| Compound | Space group | expt. | Functional | Remark | Result |
|---|---|---|---|---|---|
| Sr2CuAs2O8 | C2/m | - | Boltzmann equation in r2SCAN+U | without scattering by spins | ratio of maximum to minimum directional lattice thermal conductivity at 300 K from the Boltzmann transport equation with r2SCAN+U 1.54; lattice thermal conductivity along the least conductive direction at 300 K (BTE, r2SCAN+U) 5.62 W/(m·K); average κ_lat (r2SCAN+U, 300 K) 7.38 W/(m·K) |
| FeO | C2/c | FeO (wustite, Fm-3m): thermal conductivity 10 W/(m K) (296 K) | Boltzmann equation in r2SCAN+U | without scattering by spins | ratio of maximum to minimum directional lattice thermal conductivity at 300 K from the Boltzmann transport equation with r2SCAN+U 1.36; smallest eigenvalue of the κ_lat tensor (r2SCAN+U, T = 300 K) 8.10 W/(m·K); directionally averaged κL at 300 K (BTE, r2SCAN+U) 9.84 W/(m·K) |
| K2Cu3Ge5O14 | P-1 | - | Boltzmann equation in r2SCAN+U | without scattering by spins | ratio of maximum to minimum directional lattice thermal conductivity at 300 K from the Boltzmann transport equation with r2SCAN+U 2.46; lattice thermal conductivity along the least conductive direction at 300 K (BTE, r2SCAN+U) 1.27 W/(m·K); average κ_lat (r2SCAN+U, 300 K) 2.26 W/(m·K) |
| NaMn(CO3)2 | P-1 | - | Boltzmann equation in r2SCAN+U | without scattering by spins | ratio of maximum to minimum directional lattice thermal conductivity at 300 K from the Boltzmann transport equation with r2SCAN+U 3.69; lattice thermal conductivity along the least conductive direction at 300 K (BTE, r2SCAN+U) 2.29 W/(m·K); directionally averaged κL at 300 K (BTE, r2SCAN+U) 5.14 W/(m·K); r2SCAN+U direction-averaged lattice thermal conductivity κL for 20 nm grains at 300 K 3.06 W/(m·K) |
| Cu2Nb2O7 | P-1 | - | Boltzmann equation in r2SCAN+U | without scattering by spins | ratio of maximum to minimum directional lattice thermal conductivity at 300 K from the Boltzmann transport equation with r2SCAN+U 1.88; lattice thermal conductivity along the least conductive direction at 300 K (BTE, r2SCAN+U) 1.48 W/(m·K); directionally averaged κL at 300 K (BTE, r2SCAN+U) 1.92 W/(m·K); r2SCAN+U direction-averaged lattice thermal conductivity κL for 50 nm grains at 300 K 1.6 W/(m·K) |
| tetragonal CuCr2O4 | I41/amd | - | Boltzmann equation in r2SCAN+U | without scattering by spins | ratio of maximum to minimum directional lattice thermal conductivity at 300 K from the Boltzmann transport equation with r2SCAN+U 1.09; lattice thermal conductivity along the least conductive direction at 300 K (BTE, r2SCAN+U) 6.14 W/(m·K); directionally averaged κL at 300 K (BTE, r2SCAN+U) 6.49 W/(m·K); r2SCAN+U direction-averaged lattice thermal conductivity κL for 20 nm grains at 300 K 3.26 W/(m·K) |
| Bi2NiMnO6 | C2/c | - | Boltzmann equation in r2SCAN+U | without scattering by spins | ratio of maximum to minimum directional lattice thermal conductivity at 300 K from the Boltzmann transport equation with r2SCAN+U 1.07; lattice thermal conductivity along the least conductive direction at 300 K (BTE, r2SCAN+U) 2.41 W/(m·K); average κ_lat (r2SCAN+U, 300 K) 2.49 W/(m·K) |
| Ca2NiTeO6 | P21/c | - | Boltzmann equation in r2SCAN+U | without scattering by spins | ratio of maximum to minimum directional lattice thermal conductivity at 300 K from the Boltzmann transport equation with r2SCAN+U 1.18; lattice thermal conductivity along the least conductive direction at 300 K (BTE, r2SCAN+U) 5.31 W/(m·K); average κ_lat (r2SCAN+U, 300 K) 5.68 W/(m·K) |
| TiV2O6 | Cm | - | Boltzmann equation in r2SCAN+U | without scattering by spins | ratio of maximum to minimum directional lattice thermal conductivity at 300 K from the Boltzmann transport equation with r2SCAN+U 1.77; lattice thermal conductivity along the least conductive direction at 300 K (BTE, r2SCAN+U) 6.24 W/(m·K); average κ_lat (r2SCAN+U, 300 K) 8.89 W/(m·K) |
| bunsenite (NiO) | - | thermal conductivity 20 W/(m K) (ceramic, 300 K, 11.5% porosity) | Boltzmann equation in r2SCAN+U | without scattering by spins | ratio of maximum to minimum directional lattice thermal conductivity at 300 K from the Boltzmann transport equation with r2SCAN+U 1.00; lattice thermal conductivity along the least conductive direction at 300 K (BTE, r2SCAN+U) 41.94 W/(m·K); average κ_lat (r2SCAN+U, 300 K) 41.9 W/(m·K) |
| CoCrO4 | Cmcm | - | Boltzmann equation in r2SCAN+U | without scattering by spins | ratio of maximum to minimum directional lattice thermal conductivity at 300 K from the Boltzmann transport equation with r2SCAN+U 1.44; lattice thermal conductivity along the least conductive direction at 300 K (BTE, r2SCAN+U) 7.40 W/(m·K); average κ_lat (r2SCAN+U, 300 K) 8.53 W/(m·K) |
| MgZnNiTi3O9 | P3 | - | Boltzmann equation in r2SCAN+U | without scattering by spins | ratio of maximum to minimum directional lattice thermal conductivity at 300 K from the Boltzmann transport equation with r2SCAN+U 1.14; lattice thermal conductivity along the least conductive direction at 300 K (BTE, r2SCAN+U) 5.53 W/(m·K); average κ_lat (r2SCAN+U, 300 K) 5.80 W/(m·K) |